formula	symmetry	case	method	outward relaxation of surface S atoms relative to the slab center [angstrom]
Ba3Ti2S7(110) slab	I4/mmm	outermost layer half a layer of S, subsurface Ba3Ti2S3	r²SCAN	-0.16